Computed values

crystal	space group	method	result
La2PH2I	P-3m1	DFT-r2SCAN	electron effective mass in the ab plane 0.74 m_0; electron m* (∥ c) 0.34 m_0
Zr4Ru5In	P4/mmm	DFT-r2SCAN	reflectance dip wavelength 600 nm; reflectance at the dip minimum 49 %